We ran HSE on monoclinic K3GaS3 [P21/c] (same cell size and shape as K3GaSe3) and found that its computed band gap is 3.4 eV.
When trigonal ordered Sn0.5Si0.5C [P3m1] (+3% [1-100] uniaxial strain) is calculated with HSE06@PBE, the computed band gap is 1.6 eV.